potassium calcium bromide (KCaBr3) (space group Cmcm, no. 63) by DFT (r2SCAN) -> volume 32.4 Å³/atom
Bi1 O6 Sb1 Sr2 (space group C2/m, no. 12) by hybrid DFT (HSE06) -> volume 14.7 Å³/atom
As1 B4 N2 P1 (space group P3m1, no. 156) by TM -> volume 9.1 Å³/atom
Ir5 Ru1 (space group Cmmm, no. 65), biaxially strained by +3% in the (001) plane by DFT-PBEsol -> volume 14.4 Å³/atom
HgSiAsH (space group P3m1) by rev-vdW-DF2 -> volume 23.4 Å³/atom
Cs2SrZn2S4 (space group C2/m) by WC -> volume 27.1 Å³/atom
Cd2 Mg1 O6 W1 (space group R3, no. 146), under an applied pressure of 10 GPa by DFT-PBEsol -> volume 10.9 Å³/atom
ordered AgInSe1.5Te0.5 (space group C2, no. 5) by r2SCAN+D3(BJ)-ATM -> volume 29.1 Å³/atom